{"formula": "Au4InGaAl2S8", "sg": "Amm2", "xc": "TASK", "computed energy gap [eV]": 1.2}
{"formula": "CaRuCuSi2", "sg": "F222", "case": "F222 order", "xc": "r²SCAN", "computed energy gap [eV]": 0.0}
{"formula": "MnCo", "sg": "Pnma", "xc": "HSE06", "computed energy gap [eV]": 0.0}
{"formula": "Chevrel-phase Mo3Te4", "case": "+1.6% biaxial strain in the (11-20) plane, other dimensions held", "xc": "r²SCAN", "computed energy gap [eV]": 0.0, "experiment": "unstrained Mo3Te4 (hR15, R-3): band gap 0 eV (a metal, no gap)"}